First-principles data

| Crystal | Symmetry | Case | Theory | Atomic volume [Å³/atom] |
|---|---|---|---|---|
| PZT 50/50 | Pmm2 | +4.5% (001) biaxial strain | DFT (PBEsol) | 13.8 |
| SiSn | I4̄m2 | - | WC | 21.7 |
| ZnCdTe₂ | P4̄m2 | - | MACE-MPA-0 (machine-learned potential) | 33.2 |
| SnGe₅Se₆ | Pm | - | PET-OMat-S (machine-learned potential) | 24.8 |
| titanium orthosilicate | F4̄3m | - | r²SCAN+D3(BJ)-ATM | 20.4 |
| ReMoSe₄ | P6̄m2 | - | PBE+D3(BJ) | 19.4 |
| In₃GaPSb₂As | Pmm2 | - | DFT (r2SCAN) | 29.5 |
| In₄PAs₂Sb | Pmm2 | - | DFT (PBEsol) | 29.0 |